{"formula": "gaseous GeHF2", "case": "name: difluorogermyl radical", "xc": "ωB97M-V//ωB97X-D3(BJ)", "Ge 4p share of the extra electron's orbital in the relaxed anion [%]": 42, "Ge 4s share of the extra electron's orbital in the relaxed anion [%]": 23, "H 1s share of the extra electron's orbital in the relaxed anion [%]": 18, "F 2p share of the extra electron's orbital in the relaxed anion [%]": 14, "root-mean-square radius of the extra electron's orbital in the relaxed anion [Å]": 1.8}